{"formula": "amorphous Si3N4 with 4.3 NH2 and 4.3 NH per nm²", "case": "reaction N-H* + MoCl5 → N-MoCl4* + HCl at a full inhibitor layer of 1,2-ethanedithiol (bound by ethanedithiol + NH2* → C2H5S2* + NH3; 3.4 per nm²), less one molecule per cell,, 1.16 nm² cell, gas at 10 Pa", "xc": "transition-state theory on r²SCAN+rVV10", "remark": "not checked against measurements; an unconfirmed saddle; its edge-sharing tetrahedra may be unusually reactive; one patch of a glass that a learned potential made; the reference layer relaxed to a lower form; the separated products may be too high; the slab has a lower form; with estimated vibrations", "log10 of the net rate per site in s⁻¹, ignoring competing reactions (250 °C)": -2.4, "log10 of the net rate per site in s⁻¹, ignoring competing reactions (400 °C)": -2.3, "log10 of the net rate per site in s⁻¹, ignoring competing reactions (550 °C)": -2.2}
{"formula": "a-SiO2 (4.1 OH/nm²)", "case": "reaction OH* + aniline → NHPh* + H2O, cell footprint 1.45 nm², gas pressure set to 10 Pa", "xc": "transition-state theory on ωB97M-V//r²SCAN+rVV10", "remark": "r2SCAN+rVV10 missed its lab check on sticking probabilities; one patch of a glass that a learned potential made; the slab has a lower form", "log10 of the net rate per site in s⁻¹, ignoring competing reactions (150 °C)": -10.1, "log10 of the net rate per site in s⁻¹, ignoring competing reactions (250 °C)": -8.3, "log10 of the net rate per site in s⁻¹, ignoring competing reactions (350 °C)": -7.2, "log10 of the net rate per site in s⁻¹, ignoring competing reactions (450 °C)": -6.3}